formula, symmetry, method, result
RuScSb, "P6̄2m, No. 189", r²SCAN, average imaginary part of the interband relative permittivity (800–2500 nm) 18
PdRb₃F₆, "P2₁/c, No. 14", r²SCAN, conduction-band density-of-states effective mass 4.9 m_e; N_c at room temperature 2.7e+20 per cm³; separation between the lowest conduction band and the next one of the same spin 0.00 eV; hole DOS effective mass 23 m_e; effective density of states in the valence band at room temperature 2.7e+21 per cm³; separation of the two highest valence bands in the VBM spin channel 0.00 eV
CuNaSe₂, "Pnnm, No. 58", r2SCAN shifted to the HSE06 gap, refractive index n (λ → ∞) 3.32; ε_inf 11.0; Δn(λ → ∞) 1.678; double refraction for 589 nm light 0.494; direct optical absorption onset E_onset at 1 μm⁻¹ 1.48 eV; calculated absorption onset energy minus bandgap 0.55 eV
Ni₇Si₈, "P2/m, No. 10", r²SCAN, elastic constant C11 346 GPa; elastic constant C12 124 GPa; elastic constant C13 112 GPa; elastic constant C22 313 GPa; elastic constant C23 133 GPa; elastic constant C33 256 GPa
PtRh₃Ca₂As₄, "P4̄m2, No. 115", r²SCAN, ρλ along the worst axis 55.6 ×10⁻¹⁶ Ω m²; spin polarization of the current 17 %
Fr2NaAmCl6, Fm-3m, HSE, calculated band gap 3.01 eV
HfVFe, Imma, r²SCAN, ε_2^inter(3 eV) 17; ε_2^inter(5 eV) 8.0
Rb₂O₂Br₂, "P3̄m1, No. 164", r2SCAN+rVV10 shifted to the HSE06 gap, refractive index n (λ → ∞) 1.56; ε_inf 2.43; n(589 nm) 1.60; Δn(λ → ∞) 0.045; double refraction for 589 nm light 0.034; Abbe number V_d 15